Computed values

formula, space group, system, functional, nearest-neighbor distance of Re in the bulk [Å], Löwdin charge of Re in the bulk [e]
Rh, Fm-3m, "Re on Rh's site at the 1/2⟨110⟩ 60° dislocation, Burgers vector 1/2⟨110⟩, line along ⟨110⟩, glide plane (111), one defect per 8.0 Å of line", DFT-PBEsol, 2.64, 0.28